Calculated properties

Sr4MnN4 (space group Pnma) by r²SCAN => electron mass (along b) 3.8 m_e, electron mass (along a) 11 m_e